First-principles data

formula; space group; method; result
SmAuAs2; Pnma, #62; r²SCAN; density of states at the Fermi level with spin-orbit coupling 0.11 per eV per atom
Hf2FeP2; P63/mmc, #194; r²SCAN; "density of states at the Fermi level with spin-orbit coupling 0.49 per eV per atom; cohesive energy with SOC 5.70 eV/atom"
Pa5S6; C2/m; r²SCAN; density of states at the Fermi level with spin-orbit coupling 1.20 per eV per atom
Ni3Rh3Pt2; Pmmm, #47; r²SCAN; "density of states at the Fermi level with spin-orbit coupling 1.06 per eV per atom; cohesive energy with SOC 5.01 eV/atom"
Ti2WNi; P4/mmm, #123; r²SCAN; "density of states at the Fermi level with spin-orbit coupling 0.83 per eV per atom; cohesive energy with SOC 5.54 eV/atom"
Sr6Sb2PS; P21/c, #14; r²SCAN+rVV10; density of states at the Fermi level with spin-orbit coupling 0.23 per eV per atom
Cu2AuF8; C2/m, #12; r²SCAN+U+rVV10; density of states at the Fermi level with spin-orbit coupling 0.20 per eV per atom
ZrIr5; Cmmm, #65; r²SCAN; "density of states at the Fermi level with spin-orbit coupling 0.88 per eV per atom; cohesive energy with SOC 6.72 eV/atom"
WCrCoIr; Pmmm; r²SCAN; "density of states at the Fermi level with spin-orbit coupling 0.76 per eV per atom; cohesive energy with SOC 5.53 eV/atom"
CePt4In; F-43m; r²SCAN; density of states at the Fermi level with spin-orbit coupling 0.85 per eV per atom
Pt2AuBi8; C2/m, #12; r²SCAN+rVV10; density of states at the Fermi level with spin-orbit coupling 0.55 per eV per atom
HfPt2Ag; I4/mmm; r²SCAN; density of states at the Fermi level with spin-orbit coupling 0.33 per eV per atom
Y6GeSb3Se2; C2/m, #12; r²SCAN+rVV10; density of states at the Fermi level with spin-orbit coupling 0.19 per eV per atom
AgIr5S8; F-43m; r²SCAN; density of states at the Fermi level with spin-orbit coupling 0.42 per eV per atom
SrAu2Ga2; P4/nmm, #129; r²SCAN; density of states at the Fermi level with spin-orbit coupling 0.41 per eV per atom
Hf2Pt9Ge; P4/mmm, #123; r²SCAN; density of states at the Fermi level with spin-orbit coupling 0.23 per eV per atom